First-principles data

Hf diffusion along the Σ5 (310)[001] symmetric tilt grain boundary in fcc Rh was studied in RPBE (remark: the same calculation in r2SCAN missed its lab check), where its Q ∥ [001] (incl. any defect formation) equals 2.12 eV.
Re grain-boundary diffusion in the (101̄2)[12̄10] symmetric tilt GB of HCP Ru was studied in DFT-r2SCAN (remark: this method missed its lab check), where its Q ∥ [12̄10] (incl. any defect formation) equals 3.83 eV, its Q ∥ [101̄1̄] (incl. any defect formation) equals 4.27 eV, its change in diffusion activation energy from bulk to boundary (direction of lowest activation energy) equals -1.47 eV and its lowest grain-boundary diffusion activation energy relative to bulk, including the segregation energy equals -1.52 eV.
Within DFT-r2SCAN, intergranular diffusion of Mg along the Σ5 (210)[001] symmetrical tilt boundary in fcc Cu (remark: this method missed its lab check) is found to have a Q ∥ [001] (incl. any defect formation) of 1.33 eV and a Q ∥ [12̄0] (incl. any defect formation) of 1.33 eV.
Within RPBE, O GB diffusion, Σ13 (431)[1̄11] symmetric tilt boundary in bcc W (remark: the same calculation in r2SCAN missed its lab check) is found to have a Q ∥ [1̄11] (incl. any defect formation) of 0.76 eV, a Q ∥ [25̄7] (incl. any defect formation) of 1.56 eV, a change in diffusion activation energy from bulk to boundary (direction of lowest activation energy) of 0.55 eV and a lowest grain-boundary diffusion activation energy relative to bulk, including the segregation energy of -2.23 eV.
H diffusion along the Ir(111)/β-Si₃N₄(0001) coincidence interface (matched at 25:3 surface cells, rotated by 30°, Si3N4 strained by 3.2% and 3.2%) was studied in DFT-r2SCAN (remark: this method missed its lab check; an idealized interface; some host atoms leave their sites in the lowest form), where its Q ∥ [1̄01] (incl. any defect formation) equals 1.32 eV, its Q ∥ [12̄1] (incl. any defect formation) equals 1.32 eV, its change in diffusion activation energy from bulk to boundary (direction of lowest activation energy) equals 1.02 eV and its lowest grain-boundary diffusion activation energy relative to bulk, including the segregation energy equals -1.01 eV.
Within DFT-PBEsol, interphase-boundary diffusion of In along coincidence-matched Rh(111)/O-terminated α-quartz SiO₂(0001) (matched at 13:4 surface cells, rotated by 13.9°, SiO2 strained by -1.5% and -1.5%) (remark: the same calculation in r2SCAN missed its lab check; an idealized interface; metastable, as the host can rebuild around the defect; may depend on the cell's width) is found to have a Q ∥ [1̄01] (incl. any defect formation) of 2.71 eV, a Q ∥ [12̄1] (incl. any defect formation) of 2.71 eV, a change in diffusion activation energy from bulk to boundary (direction of lowest activation energy) of -1.06 eV and a lowest grain-boundary diffusion activation energy relative to bulk, including the segregation energy of -2.41 eV.
Within RPBE, Sn diffusion along the coincidence interface of Cu(111) with bcc Ta(110) (matched at 14:10 surface cells, rotated by 10.2°, Ta strained by 3.1% and -2.7%) (remark: the same calculation in r2SCAN missed its lab check; an idealized interface; may depend on the cell's width) is found to have a Q ∥ [1̄01] (incl. any defect formation) of 1.42 eV, a Q ∥ [12̄1] (incl. any defect formation) of 1.42 eV, a change in diffusion activation energy from bulk to boundary (direction of lowest activation energy) of -0.04 eV and a lowest grain-boundary diffusion activation energy relative to bulk, including the segregation energy of -0.48 eV.
Within DFT-PBEsol, W self-diffusion along the coincidence interface of W(110) with Al-terminated α-Al2O3(0001) (matched at 11:4 surface cells, rotated by 7.1°, Al2O3 strained by 3% and -3.4%) (remark: the same calculation in r2SCAN missed its lab check; an idealized interface; metastable, as the host can rebuild around the defect; the cell's two interfaces act on each other across the thin layer) is found to have a Q ∥ [1̄11] (incl. any defect formation) of 2.71 eV and a Q ∥ [11̄2] (incl. any defect formation) of 2.71 eV.
Si diffusion along the coincidence interface of Cu(111) with N-terminated WC-type TaN(0001) (matched at 4:3 surface cells, rotated by 30°, TaN strained by -0.6% and -0.6%) was studied in DFT-PBEsol (remark: the same calculation in r2SCAN missed its lab check; an idealized interface), where its Q ∥ [1̄01] (incl. any defect formation) equals 1.33 eV, its Q ∥ [12̄1] (incl. any defect formation) equals 1.33 eV, its change in diffusion activation energy from bulk to boundary (direction of lowest activation energy) equals -0.54 eV and its lowest grain-boundary diffusion activation energy relative to bulk, including the segregation energy equals -1.06 eV.
Cl diffusion along the Σ9 (221)[1-10] symmetric tilt grain boundary in fcc Ir was studied in DFT-r2SCAN (remark: this method missed its lab check), where its Q ∥ [11̄0] (incl. any defect formation) equals 2.30 eV, its Q ∥ [114̄] (incl. any defect formation) equals 2.76 eV, its change in diffusion activation energy from bulk to boundary (direction of lowest activation energy) equals -0.89 eV and its lowest grain-boundary diffusion activation energy relative to bulk, including the segregation energy equals -2.55 eV.
F diffusion along the coherent interface of W(001) with TiN(001) (matched at 1:1 surface cells, rotated by 0°, TiN strained by 5.9% and 5.9%) was studied in DFT-r2SCAN (remark: this method missed its lab check; an idealized interface; metastable, as the host can rebuild around the defect), where its Q ∥ [010] (incl. any defect formation) equals 0.73 eV, its Q ∥ [1̄00] (incl. any defect formation) equals 0.73 eV, its change in diffusion activation energy from bulk to boundary (direction of lowest activation energy) equals -0.23 eV and its lowest grain-boundary diffusion activation energy relative to bulk, including the segregation energy equals -2.34 eV.
Within DFT-r2SCAN, in-plane C diffusion at the Cu(111)/TiN(111) coincidence interface (N-terminated TiN) (matched at 4:3 surface cells, rotated by 30°, TiN strained by -2.4% and -2.4%) (remark: this method missed its lab check; an idealized interface) is found to have a Q ∥ [1̄01] (incl. any defect formation) of 1.06 eV, a Q ∥ [12̄1] (incl. any defect formation) of 1.06 eV, a change in diffusion activation energy from bulk to boundary (direction of lowest activation energy) of -0.10 eV and a lowest grain-boundary diffusion activation energy relative to bulk, including the segregation energy of -0.15 eV.